Computed values

formula; space group; method; remark; result
AlNi₄Fe₃; I4/mmm; r2SCAN meta-GGA; -; N(EF) 0.47 per eV per atom
AgZr₄Sc₅; P4/mmm; r2SCAN meta-GGA; -; "average Sc Bader charge 1.11 e; average Zr Bader charge -1.04 e; average Ag Bader charge -1.41 e"
Ta₂InS₄; Imm2; r2SCAN meta-GGA; -; "intraband plasma frequency 2.37 eV; Fermi velocity vF (rms) 3.91 ×10⁵ m/s; interconnect figure of merit ρλ 34.9 ×10⁻¹⁶ Ω m²; plasma frequency along the direction where it is lowest 0.34 eV; max. plasma freq. 3.02 eV; product of resistivity and electron mean free path along the most favourable axis 21.4 ×10⁻¹⁶ Ω m²"
SrSmCuSe2S; Cmcm; r2SCAN meta-GGA; 4f levels left out; "ΔE_hull 0.0 meV per atom; density 5.67 g/cc"